Formula  Space group  System  Theory  Remark  Result
Lu2BiO2 (lutetium bismuth oxide)  No. 139  -  r²SCAN  doubtful  589 nm reflectivity 5.835 %; real part of the complex refractive index at 589 nm 0.760
V2Ru4ZnSi (vanadium ruthenium zinc silicide)  No. 123  1 + 1 superlattice  PBEsol  -  589 nm reflectivity 64.96 %; real part of the complex refractive index at 193 nm 1.193; optical constant k at λ = 193 nm 2.301
Zr2InAl  Cmmm  -  OFR2  -  589 nm reflectivity 47.59 %; real part of the complex refractive index at 589 nm 3.081; optical constant k at λ = 589 nm 2.619; real part of the complex refractive index at 193 nm 1.492; optical constant k at λ = 193 nm 2.868
ZrTe  P-6m2  -  r²SCAN  -  589 nm reflectivity 41.39 %; real part of the complex refractive index at 589 nm 3.435; optical constant k at λ = 589 nm 1.942; real part of the complex refractive index at 193 nm 2.007; optical constant k at λ = 193 nm 2.411